r2SCAN run on NaBSe2 (No. 122) finished: hole effective mass (harmonic mean over directions) = 0.405 m0
vdW-DF2 run on Ru4IrCo (P3m1), -2.4% uniaxial strain along [11-20], other dimensions held finished: magnetic moment = 0.21 μB per atom
PET-OMAD-S (machine-learned potential) run on ZnCdTe2 (No. 115), +3% uniaxial strain along [110], other dimensions held finished: E(ε) − E(0) = 4.918 meV/atom, uniaxial normal stress (compression negative) = 1.696 GPa
r2SCAN run on Ga2La (No. 191), -1% uniaxial strain along [1-100] finished: mean transverse normal strain = 0.216 %
PET-OMat-S (machine-learned potential) run on Ga3PdNi2Mg3 (No. 174), +2% uniaxial strain along [11-20] finished: mean atomic volume = 15.6 Å3/atom
r2SCAN run on InSbS2 (R3m), +1.5% biaxial strain in the (0001) plane, other dimensions held finished: calculated direct band gap = 0.826 eV
TM run on VNbSSe3 (No. 156) (remark: doubtful: it includes the strain energy of another functional's geometry) finished: formation energy = -0.88 eV atom⁻¹
r2SCAN run on CaCoGa6 (P4/mmm) finished: mean atomic volume = 17.6 Å3/atom